DFT results

beta-Sb2O3, Eu at the Sb position
functional: r2SCAN with HSE06 band edges
remark: further charges may be stable
trap level E$_{t}$ − E$_{v}$ (1-/0): 1.52 eV
trap depth E$_{c}$ − E$_{t}$ (1-/0): 1.68 eV

NaCl-type HoSe, (100) surface plane, terminated by HoSe over HoSe
functional: DFT-r2SCAN
outward relaxation of surface Ho atoms relative to the slab center: -0.20 Å
outward relaxation of surface Se atoms relative to the slab center: 0.33 Å